Computed values

Crystal; Symmetry; System; Functional; Remark; DOS within ~0.4 eV of E_F [states/eV per atom]
Sn3PbSi2; I-4m2; -; PBEsol+D3; -; 0.139
Ba3ZrRu2O9; P63/mmc; Mn substituting for Ru, 1 in 4; DFT (PBEsol); doubtful: the cells may be in different spin or electronic states, so their differences needn't come from the stated change; 0.327
TiHf2TaSe8; P2/m, no. 10; Nb on the Hf site (site 1 of 2), site fraction 1/4; rVV10; -; 0.458
Hf6CoZn2; P-62m, no. 189; -; BLYP; -; 1.128